transition-state theory on rev-vdW-DF2//r²SCAN+rVV10 gives the reaction [C2H6N]* + WCl5 → Cl* + [C2H6N]WCl4* at a full inhibitor layer of bis(dimethylamino)dimethylsilane (bound by SiMe2(NMe2)2 → SiC4H12N* + C2H6N*; 1.1 per nm²) on clean TiN(100) (1.78 nm² surface unit cell, gas-phase pressure of 10 Pa) (remark: not checked against measurements; from a constrained structure, not a true saddle; its electronic state is in doubt; no saddle was found; with estimated vibrations) a log10 of the reactive sticking coefficient at 400 °C of 0.0.
transition-state theory on rev-vdW-DF2//r²SCAN+rVV10 predicts that the reaction O-H* + Ru(EtCp)(dmpd) → O-Ru(EtCp)* + Hdmpd (Ru(EtCp)(dmpd) = (2,4-dimethylpentadienyl)(ethylcyclopentadienyl)ruthenium) on amorphous TiO₂ with 4.1 OH per 100 Å² of surface (1.46 nm² surface unit cell, gas-phase pressure of 10 Pa) (remark: this method missed its lab check on sticking probabilities; a lower path may exist; one patch of a glass that a learned potential made) has a log10 of the reactive sticking coefficient at 250 °C of -3.1.
transition-state theory on r²SCAN+rVV10 gives the reaction [C2H3O2]* + Ru(cymene)(chd) → [C2H3O2]Ru(cymene)* + chd (Ru(cymene)(chd) = (1,3-cyclohexadiene)(p-cymene)ruthenium) at a full inhibitor layer of acetic acid (bound by AcOH + OH* → C2H3O2* + H2O; 3.4 per nm²) on amorphous SiO₂ with 4.1 OH per 100 Å² of surface (1.45 nm² surface unit cell, gas-phase pressure of 10 Pa) (remark: not checked against measurements; from a constrained structure, not a true saddle; one patch of a glass that a learned potential made; the products lie above the transition state; the slab has a lower form; with estimated vibrations) a log10 of the reactive sticking coefficient at 250 °C of -29.5.
transition-state theory on rev-vdW-DF2//r²SCAN+rVV10 gives the reaction O-[C3H9Si]* + Ru(EtCp)2 → O-Ru(EtCp)* + [C3H9Si]EtCp (Ru(EtCp)2 = bis(ethylcyclopentadienyl)ruthenium) at a full inhibitor layer of (dimethylamino)trimethylsilane (bound by SiMe3(NMe2) + H* → SiC3H9* + C2H7N; 3.1 per nm²) on hydroxylated monoclinic HfO₂(1̄11) surface with 2.3 terminal and 2.3 bridging OH groups per nm² (1.31 nm² surface unit cell, gas-phase pressure of 10 Pa) (remark: not checked against measurements; from a constrained structure, not a true saddle; with estimated vibrations) a log10 of the reactive sticking coefficient at 250 °C of -57.8.
transition-state theory on optB88-vdW//r²SCAN+rVV10 predicts that the reaction O-H* + Zr(NMe2)4 → O-Zr(NMe2)3* + HNMe2 (Zr(NMe2)4 = tetrakis(dimethylamido)zirconium) at a full inhibitor layer of butanethiol (bound by BuSH + OH* → C4H9S* + H2O; 3.0 per nm²) on hydroxylated m-ZrO₂(1̄11) with 4.5 bridging OH/nm² (1.33 nm² surface unit cell, gas-phase pressure of 10 Pa) (remark: not checked against measurements; an unconfirmed saddle; other bonds change too; the true top may be higher; with estimated vibrations) has a log10 of the reactive sticking coefficient at 250 °C of -3.0.
transition-state theory on optB88-vdW//r²SCAN+rVV10 predicts that the reaction O-H* + SiH2Cl2 → O-SiH2Cl* + HCl on amorphous Al2O3 with 7.2 OH per nm² (1.11 nm² cell, gas at 10 Pa) (remark: r2SCAN+rVV10 missed its lab check on sticking probabilities; a lower path may exist; an adduct forms first, over the path's highest saddle; one patch of a glass that a learned potential made; other bonds change too; the saddle covers only part of the step; the slab has a lower form) has a log10 of the reactive sticking coefficient at 250 °C of -1.2.
transition-state theory on rev-vdW-DF2//r²SCAN+rVV10 gives the reaction MoF6 → MoF4* + F* + F* on bare Ta(110) (1.23 nm² cell, gas at 10 Pa) (remark: this method missed its lab check on sticking probabilities; an upper limit; no saddle was found) a log10 of the reactive sticking coefficient at 250 °C of 0.0.
transition-state theory on r²SCAN+rVV10 predicts that the reaction Ru(chd)(CO)2* + H2 → Ru(chd)(CO)2(H2) (which leaves the surface) on amorphous MoO3 with 4.1 OH per nm² (a model of molybdenum's native oxide), carrying the product of Ru(chd)(CO)3 → Ru(chd)(CO)2* + CO (1.46 nm² surface unit cell, gas-phase pressure of 10 Pa) (remark: not checked against measurements; a spin crossing wasn't calculated; no saddle was found; one patch of a glass that a learned potential made; the barrier from the intact adsorbed state is unknown; the precursor's own reaction is doubtful) has a log10 of the reactive sticking coefficient at 250 °C of -8.2.
transition-state theory on rev-vdW-DF2//r²SCAN+rVV10 predicts that the reaction MoO2Cl2 → MoO2Cl* + Cl* at a full inhibitor layer of (dimethylamino)trimethylsilane (bound by SiMe3(NMe2) → SiC5H14N* + ½ H2; 2.0 per nm²), less one molecule per cell, on Rh(111) (clean surface) (0.99 nm² surface unit cell, gas-phase pressure of 10 Pa) (remark: not checked against measurements; an upper limit; its electronic state is in doubt; r2SCAN+rVV10's magnetism here may be an artefact; with estimated vibrations) has a log10 of the reactive sticking coefficient at 400 °C of 0.0.
transition-state theory on optB88-vdW//r²SCAN+rVV10 gives the reaction [C4H9O3Si]H* + RuO4 → [C4H9O3Si]RuO3(OH)* at a full inhibitor layer of butyltrihydroxysilane (bound by Si(nBu)(OH)3 → SiC4H11O3* + ½ H2; 5.1 per nm²), less one molecule per cell, on Ru(0001) (clean surface) (1.57 nm² surface unit cell, gas-phase pressure of 10 Pa) (remark: not checked against measurements; from a constrained structure, not a true saddle; the reference layer relaxed to a lower form; the top may be a constrained point on the way into the layer; with estimated vibrations) a log10 of the reactive sticking coefficient at 250 °C of 0.0.
transition-state theory on ωB97M-V//r²SCAN+rVV10 gives the reaction C11H19O2* + H2O → Hthd + OH* at a full inhibitor layer of 2,2,6,6-tetramethyl-3,5-heptanedione (enol) (bound by Hthd + NH2* → C11H19O2* + NH3; 1.7 per nm²) on amorphous Si₃N₄ surface with 4.3 NH₂ nm⁻² and 4.3 NH nm⁻² (1.16 nm² surface unit cell, gas-phase pressure of 10 Pa) (remark: r2SCAN+rVV10 missed its lab check on layers' densities and losses; its edge-sharing tetrahedra may be unusually reactive; one patch of a glass that a learned potential made; the slab has a lower form) a log10 of the reactive sticking coefficient at 250 °C of -13.2.
transition-state theory on r²SCAN+rVV10 predicts that the reaction N-H* + Hf(NMe2)4 → N-Hf(NMe2)3* + HNMe2 (Hf(NMe2)4 = tetrakis(dimethylamido)hafnium) on θ-TaN(0001) bearing a full NH overlayer in the N sites of the following layer (0.89 nm² surface unit cell, gas-phase pressure of 10 Pa) (remark: this method missed its lab check on sticking probabilities; crowded by its periodic images; its electronic state is in doubt) has a log10 of the reactive sticking coefficient at 250 °C of -7.9.
transition-state theory on HSE06-D3(BJ)//r²SCAN+rVV10 gives the reaction O-H* + Hf(NMe2)4 → O-Hf(NMe2)3* + HNMe2 (Hf(NMe2)4 = tetrakis(dimethylamido)hafnium) on Si₀.₅Ge₀.₅(100) with OH on the Si end and H on the Ge end of each dimer, placed on alternate sides of the row (1.22 nm² surface unit cell, gas-phase pressure of 10 Pa) (remark: r2SCAN+rVV10 missed its lab check on sticking probabilities; an upper limit; no saddle was found; one random arrangement of the alloy) a log10 of the reactive sticking coefficient at 250 °C of 0.0.
transition-state theory on r²SCAN+rVV10 gives the reaction C4H9O3P* + H* + H2O → BuPO3H2 + OH* at a full inhibitor layer of butylphosphonic acid (bound by BuPO3H2 → PC4H10O3* + H*; 2.8 per nm²) on wurtzite-structure (B4) CoO(0001) with 5.7 bridging OH per nm², standing in for the native oxide of cobalt (1.40 nm² surface unit cell, gas-phase pressure of 10 Pa) (remark: this method missed its lab check on layers' densities and losses; a higher saddle may lie on the way; an unconfirmed saddle; with estimated vibrations) a log10 of the reactive sticking coefficient at 250 °C of -14.7.
transition-state theory on rev-vdW-DF2//r²SCAN+rVV10 gives the reaction [C6H5O3P]H* + Hf(NMe2)4 → [C6H5O3P]Hf(NMe2)3* + HNMe2 (Hf(NMe2)4 = tetrakis(dimethylamido)hafnium) at a full inhibitor layer of phenylphosphonic acid (bound by PhPO3H2 → PC6H6O3* + ½ H2; 2.0 per nm²) on W(110) (clean surface) (1.48 nm² surface unit cell, gas-phase pressure of 10 Pa) (remark: not checked against measurements; an upper limit; with estimated vibrations) a log10 of the reactive sticking coefficient at 250 °C of 0.0.
transition-state theory on HSE06-D3(BJ)//r²SCAN+rVV10 predicts that the reaction O-H* + MoCl5 → O-MoCl4* + HCl at a full inhibitor layer of aniline (bound by aniline + OH* → C6H6N* + H2O; 3.3 per nm²), less one molecule per cell, on hydroxylated hexagonal La2O3(0001), with 10.0 OH per nm² (1.20 nm² cell, gas at 10 Pa) (remark: not checked against measurements; from a constrained structure, not a true saddle; the slab has a lower form; the surface has many forms, and lower ones may exist; the true top may be higher; with estimated vibrations) has a log10 of the reactive sticking coefficient at 400 °C of 0.0.